bcc iron (No. 229) by r2SCAN meta-GGA → formation energy 0.00 eV/atom
Li3Ag14IBr18 (No. 8) by r2SCAN+D4 → formation energy -0.56 eV/atom
Be3P2 (P-4m2) by r2SCAN meta-GGA → formation energy -0.32 eV/atom
Ba2TeS (No. 166) by HSE06 hybrid DFT → formation energy -2.15 eV/atom
TlCa7YCu7F32 (No. 3) by r2SCAN+U → formation energy -3.11 eV/atom
Bi14Mg3Ni5As2O48 (No. 3) by r2SCAN+U → formation energy -1.25 eV/atom
CuMgBeAlS4 (No. 7) by r2SCAN meta-GGA → formation energy -1.17 eV/atom
Nb8FeSi3 (P422) by r2SCAN meta-GGA → formation energy -0.47 eV/atom
RaLaYSnOS (No. 129) by r2SCAN+rVV10 → formation energy -2.19 eV/atom
FeTi4Sn3O16 (No. 12) by r2SCAN+U → formation energy -2.51 eV/atom
Hf3Hg4B4 (No. 164) by r2SCAN meta-GGA → formation energy -0.57 eV/atom
Sn2GeS3 (No. 62) by r2SCAN+rVV10 → formation energy -0.43 eV/atom
Nb12Si11B (No. 38) by r2SCAN meta-GGA → formation energy -0.61 eV/atom
NaCaCuSi (No. 31) by r2SCAN meta-GGA → formation energy -0.15 eV/atom
LuAP (LuAlO3) (No. 185) by r2SCAN meta-GGA → formation energy -3.55 eV/atom
Ca3Al3Ge2TaO14 (No. 150) by HSE06 hybrid DFT → formation energy -2.82 eV/atom
La3GdW6O24 (No. 1) by r2SCAN meta-GGA → formation energy -2.83 eV/atom
GeSiS3 (No. 7) by r2SCAN+rVV10 → formation energy -0.53 eV/atom
Sr4GeSi (No. 123) by r2SCAN meta-GGA → formation energy -0.55 eV/atom
KBaLuH6 (No. 187) by r2SCAN+rVV10 → formation energy -0.56 eV/atom
Eu6Cu22Cd (No. 225) by r2SCAN meta-GGA → formation energy -0.09 eV/atom
HfAuIn (No. 216) by DFT-LDA → formation energy -0.48 eV/atom
Cu3TaSe2S2 (Cmm2) by HSE06 hybrid DFT → formation energy -0.71 eV/atom
Pb3Sc4O12 (No. 2) by r2SCAN meta-GGA → formation energy -2.44 eV/atom